Computed values

compound; symmetry; case; theory; remark; ¹⁷O A_iso [MHz]; ¹⁷O dipolar hyperfine coupling T (A∥ = a_iso + 2T) [MHz]; eQV_zz/h at the ¹⁷O nucleus [MHz]; Voronoi spin population of the atom [electrons]
α-quartz SiO2; P3221; P on Si's site next to P on Si's site, charge +1, spin 1/2, about C1 symmetry, nucleus: O with 1 P at 1.60 Å and 1 Si at 1.64 Å, 1.6 Å from the atom with the most spin; DD-PBE0 on HSE06 geometries; this charge is never the stable one; -110; -26.3; -6.54; 0.148